| compound | symmetry | method | remark | effective mass of electrons [m₀] |
|---|---|---|---|---|
| As$_2$CaCs$_2$Mg | P-4m2, tetragonal | r2SCAN+rVV10 | - | 0.25 |
| CuInS$_4$Sn | I-4, tetragonal | optB88-vdW | - | 0.12 |
| In$_3$S$_2$Te | C2/m, monoclinic | rVV10 | doubtful: the gap is so narrow that the bands may be inverted | 0.06 |
| AgBSe$_2$ | Cc, monoclinic | v2-sregTM | - | 0.65 |
| half-Heusler GeIrTa | - | WC | - | 0.26 |
| LiRhS2 | R-3m | DFT-PBEsol | doubtful | 0.73 |
| AlMgNbO$_6$Sr | F-43m, cubic | mBJ | doubtful | 1.23 |
| CsF$_6$PtRb | P312, trigonal | DFT-r2SCAN | - | 3.47 |
| MgSSeTe$_2$Tl$_2$ | P1, triclinic | DFT-PBEsol | - | 0.06 |
| Cd$_4$MgSe$_3$Te$_2$ | P1, triclinic | vdW-DF3-opt2 | - | 0.08 |
| AsLi$_6$Sb | P-6m2, hexagonal | WC | - | 0.28 |
| LaAlS2 | P21/m | DFT-r2SCAN | - | 0.45 |
| In$_2$NbO$_8$V | P2, monoclinic | DFT (LDA) | - | 2.13 |
| Be$_5$Se$_2$Te$_3$ | I-4m2, tetragonal | DFT-HSE06 | - | 0.39 |
| KPbIrH6 | P3m1 | TASK | - | 0.72 |
| CuLaO$_2$ | P6$_3$/mmc, hexagonal | AM05 | - | 0.85 |